Calculated properties

Crystal & Case & Functional & Remark & Result \\
\hline
HCOOH(a) → CHOH(a) + O(a) on Rh(111) precovered with 1.3 hexafluoroacetylacetonato ligands/nm² & 1.57 nm² cell, hfac: hexafluoroacetylacetonate & optB88-vdW//rev-vdW-DF2 & the same calculation in rev-vdW-DF2 missed its lab check on clean surfaces' barriers; the barrier may be too high, as the path starts above the reactants' lowest state & forward activation barrier from the adsorbed reactant 1.06 eV; reverse activation barrier from the separately adsorbed products 0.83 eV \\
the reaction Hf(N(CH3)2)2(NH3)(Cp)* → Hf(N(CH3)2)(NH3)(Cp)* + N(CH3)2* on Hf/N-terminated HfN(100) & - & RPBE//rev-vdW-DF2 & the barrier may be too low, as DFT didn't follow the whole path & forward activation barrier from the adsorbed reactant 0.70 eV \\
reaction Ru(acac)3* → Ru(CH3C(O)CC(CH3)O)(acac)2* + H* on Al-terminated RuAl(100) precovered with 22.3 Ru per nm² & 1.61 nm² cell, acac: acetylacetonate & RPBE//rev-vdW-DF2 & the search may have missed a lower arrangement of the layer & forward activation barrier from the adsorbed reactant 1.13 eV; transition-state energy referenced to the vapour-phase reactant -1.92 eV \\
dissociation of adsorbed HCOOH into HCOO* and H* on Ru(10-15) bearing 1.2 2,3-dimethyl-1,3-butadiene per nm² & 1.69 nm² cell, dmbd: 2,3-dimethylbutadiene & RPBE//rev-vdW-DF2 & an adsorbed state may be short-lived & forward activation barrier from the adsorbed reactant 0.30 eV \\
dissociation of adsorbed CH3C into CH2C* and H* on Al-terminated Ni2Al3(10-11) & - & optB88-vdW//rev-vdW-DF2 & the same calculation in rev-vdW-DF2 missed its lab check & forward activation barrier from the adsorbed reactant 1.27 eV \\
the reaction Si3H8* → SiH3SiH2* + SiH3* on Si-terminated NbSi2(10-12) precovered with 3.9 N(CH3)2 per nm² & 1.53 nm² cell & RPBE//rev-vdW-DF2 & an adsorbed state may be short-lived; it may split as it lands; the surface itself rearranges; the layer rearranges into a higher form than its reference, and a lower one may exist; only an estimate, as no saddle converged; the reactant is unbound in this method, so this means little & forward activation barrier from the adsorbed reactant 1.97 eV \\
reaction CN* → C* + N* on Al/Cu-terminated θ-CuAl2(101) & - & optB88-vdW//rev-vdW-DF2 & the same calculation in rev-vdW-DF2 missed its lab check; the saddle has no imaginary mode on a rigid slab; the surface itself rearranges & forward activation barrier from the adsorbed reactant 1.37 eV \\
dissociation step SiI3OH(a) → SiI3(a) + OH(a) on the Si-terminated (10-11) slab of hexagonal MoSi2 & - & RPBE//rev-vdW-DF2 & the surface itself rearranges; the reactant is unbound in this method, so this means little & forward activation barrier from the adsorbed reactant 1.35 eV \\
reaction Ir(C2H4)2(acac)* → Ir(C2H4)(acac)* + C2H4* on Ir(211) precovered with 7.7 NH per nm² & 1.82 nm² cell, acac: acetylacetonate & RPBE//rev-vdW-DF2 & the barrier may be far too high, as the path may not begin at the reactant's lowest pose; the reactant is unbound in this method, so this means little & forward activation barrier from the adsorbed reactant 0.68 eV \\
step AlH(CH3)* → AlH* + CH3* on the (001) surface of η2-CuAl (b < c < a) with Al/Cu termination & - & rev-vdW-DF2 & this method missed its lab check; the barrier may be too low, as DFT didn't follow the whole path & forward activation barrier from the adsorbed reactant 0.76 eV \\
the reaction Al(N(CH3)2)(acac)* → Al(acac)* + N(CH3)2* on Al-terminated NiAl(100) & acac: acetylacetonate & optB88-vdW//rev-vdW-DF2 & the same calculation in rev-vdW-DF2 missed its lab check & forward activation barrier from the adsorbed reactant 0.90 eV \\
splitting of surface-bound SiI3OC(CH3)(CHC(CH3)(O)) into acac* and SiI3* on the Co/Si-terminated (110) facet of CoSi2 & acac: acetylacetonate & r²SCAN+rVV10//rev-vdW-DF2 & the same calculation in rev-vdW-DF2 missed its lab check; a lower, chelated state may have been missed; a lower path, on which other bonds change too, may exist & forward activation barrier from the adsorbed reactant 0.82 eV \\
*CH3CH(CH3)OH → *CH3CH(CH3)O + *H on PF3*-precovered Mo(110), 3.6 PF3* nm⁻² & A = 1.12 nm² & optB88-vdW//rev-vdW-DF2 & the same calculation in rev-vdW-DF2 missed its lab check on clean surfaces' barriers & forward activation barrier from the adsorbed reactant 0.51 eV; ΔEa,app (covered − clean), with gas-phase reference states -0.26 eV \\
the reaction Sc(N(CH3)2)3* → Sc(N(CH3)2)2* + N(CH3)2* on Al/Sc-terminated Al3Sc(111) precovered with 5.4 C2H5 per nm² & 2.03 nm² cell & optB88-vdW//rev-vdW-DF2 & the same calculation in rev-vdW-DF2 missed its lab check on clean surfaces' barriers; the layer rearranges into a higher form than its reference, and a lower one may exist & forward activation barrier from the adsorbed reactant 1.86 eV; transition-state energy referenced to the vapour-phase reactant 0.66 eV \\
splitting of SiHCH3* into CH3* and SiH* on the (010) face of NiSi terminated by nickel and silicon (b the shortest axis, c the longest) & - & rev-vdW-DF2 & this method missed its lab check & forward activation barrier from the adsorbed reactant 0.86 eV \\
the reaction RhCl(CO)2* → Rh(CO)2* + Cl* on Al/Rh-terminated RhAl(110) precovered with 3.0 CH3CH(CH2)CH3 per nm² & 1.01 nm² cell & RPBE//rev-vdW-DF2 & the top lies below the separated reactants or products & forward activation barrier from the adsorbed reactant -0.05 eV; transition-state energy referenced to the vapour-phase reactant -0.88 eV \\
surface step HCl_ads → Cl_ads + H_ads on D0_23-ZrAl3(110) (Al-terminated) & - & r²SCAN+rVV10//rev-vdW-DF2 & the same calculation in rev-vdW-DF2 missed its lab check & forward activation barrier from the adsorbed reactant 0.10 eV; transition-state energy referenced to the vapour-phase reactant -0.15 eV \\
reaction Al(EtCp)(CH3)2* → Al(EtCp)(CH3)* + CH3* on Al/Ir-terminated IrAl(110) & - & RPBE//rev-vdW-DF2 & an adsorbate's ring lies on the surface, and has nearly left its metal & forward activation barrier from the adsorbed reactant 0.31 eV \\
the reaction MoI4* → MoI3* + I* on Si-terminated Mo3Si(110) precovered with 3.7 N(CH3)2 per nm² & 1.35 nm² cell & optB88-vdW//rev-vdW-DF2 & the same calculation in rev-vdW-DF2 missed its lab check on clean surfaces' barriers; the layer rearranges into a higher form than its reference, and a lower one may exist; the barrier may be too high, as the path starts above the reactants' lowest state; the search may have missed a lower arrangement of the layer & forward activation barrier from the adsorbed reactant 1.02 eV \\
decomposition of surface-bound Pt(cyclo-CH2CH2CHCHCH2CHCHCH)(CH3)2 to adsorbed Pt(CH3)2 and adsorbed cyclo-CH2CH2CHCHCH2CHCHCH on platinum (111) & - & RPBE//rev-vdW-DF2 & an adsorbate's ring lies on the surface, and has nearly left its metal & forward activation barrier from the adsorbed reactant 0.52 eV \\
scission of surface-bound B2 to 2 surface-bound B atoms on the Co/Si termination of CoSi(100) & - & r²SCAN+rVV10//rev-vdW-DF2 & the same calculation in rev-vdW-DF2 missed its lab check; the surface itself rearranges; the saddle has no imaginary mode on a rigid slab; the slab's lower magnetic state isn't used; the top lies below the separated reactants or products & forward activation barrier from the adsorbed reactant 1.71 eV \\
the reaction cyclo[CCCCHCHCH]* → CCHCHCHCC* on Si-terminated tetragonal WSi2(112) precovered with 14.5 Si per nm² & 1.24 nm² cell & rev-vdW-DF2 & this method missed its lab check on clean surfaces' barriers; the surface itself rearranges; the layer rearranges into a lower form than its reference; the search may have missed a lower arrangement of the layer & forward activation barrier from the adsorbed reactant 2.28 eV \\
hydrogen transfer to the surface (SiHCl3* → SiCl3* + H*) on Si-terminated C54-TiSi2(111) with an initial Cl adatom density of 10.3 nm⁻² & A = 1.36 nm² & rev-vdW-DF2 & this method missed its lab check on clean surfaces' barriers; the surface itself rearranges; the layer rearranges into a lower form than its reference; the layer has a lower arrangement that the search missed; the barrier may be too high, as the path starts above the reactants' lowest state; counts from the reactant's rearranged layer; the top may be too high, as its layer is in a higher form than the reactant's; may include a further rebuilding of the surface; a lower path, on which other bonds change too, may exist & forward activation barrier from the adsorbed reactant 2.03 eV \\
reaction Ti(CH3CH(CH2)O)(CH3CH(CH3)O)3* → Ti(CH3CH(CH3)O)3* + CH3CH(CH2)O* on Si/Ti-terminated Ti5Si3(0001) & - & rev-vdW-DF2 & this method missed its lab check; the program warned about an electronic state; the barrier may be too low, as DFT didn't follow the whole path & forward activation barrier from the adsorbed reactant 0.27 eV \\
decomposition of surface-bound SiH3Cl to surface-bound SiH3 and Cl on Si-terminated PtSi(011) (b < a < c) bearing an F precoverage of 5.1 per nm² & A = 1.58 nm² & rev-vdW-DF2 & this method missed its lab check on clean surfaces' barriers & forward activation barrier from the adsorbed reactant 1.39 eV; transition-state energy referenced to the vapour-phase reactant 1.05 eV; ΔEa,app (covered − clean), with gas-phase reference states 0.93 eV \\
the reaction CH3Br* → CH3* + Br* on Si-terminated Mo5Si3(110) & - & optB88-vdW//rev-vdW-DF2 & the same calculation in rev-vdW-DF2 missed its lab check & forward activation barrier from the adsorbed reactant 0.32 eV; transition-state energy referenced to the vapour-phase reactant -0.30 eV \\
reaction Cu(Cp)* → Cu* + (Cp)* on Cu(111) & - & RPBE//rev-vdW-DF2 & - & forward activation barrier from the adsorbed reactant 1.09 eV \\
the reaction SiH3Cl* → SiH2Cl* + H* on Si-terminated IrSi(011) (axes b < a < c) precovered with 2.5 CH2CHCH2 per nm² & 1.57 nm² cell & RPBE//rev-vdW-DF2 & the layer rearranges into a higher form than its reference, and a lower one may exist; DFT didn't follow the whole path; the reactant is unbound in this method, so this means little & forward activation barrier from the adsorbed reactant 0.99 eV \\
reaction Si3H8* → SiH3SiH2* + SiH3* on Ru/Si-terminated CsCl-type RuSi(110) precovered with 6.2 CO per nm² & A = 0.97 nm² & rev-vdW-DF2 & this method missed its lab check on clean surfaces' barriers; it may split as it lands; the barrier may be too high, as the path starts above the reactants' lowest state; the saddle has no imaginary mode on a rigid slab; the surface itself rearranges & forward activation barrier from the adsorbed reactant 1.03 eV \\
the reaction SiH3N(CH3)2* → N(CH3)2* + SiH3* on Sc/Si-terminated ScSi(010) (axes c < a < b) & - & RPBE//rev-vdW-DF2 & the saddle has no imaginary mode on a rigid slab & forward activation barrier from the adsorbed reactant 0.08 eV; transition-state energy referenced to the vapour-phase reactant -0.53 eV \\
AlI3* → AlI2* + I* on the Al-terminated Al3Ti(110) surface with 8.6 CH3/nm² preadsorbed & A = 1.4 nm² & optB88-vdW//rev-vdW-DF2 & the same calculation in rev-vdW-DF2 missed its lab check on clean surfaces' barriers; the layer has a lower arrangement that the search missed; the layer is metastable; only an estimate, as no saddle converged & forward activation barrier from the adsorbed reactant 3.18 eV; transition-state energy referenced to the vapour-phase reactant 2.19 eV \\
reaction Hf(N(CH3)2)* → Hf(CH3NCH2)* + H* on Si-terminated HfSi(210) (axes b < c < a) & - & optB88-vdW//rev-vdW-DF2 & the same calculation in rev-vdW-DF2 missed its lab check; the barrier may be too low, as DFT didn't follow the whole path & forward activation barrier from the adsorbed reactant 0.85 eV \\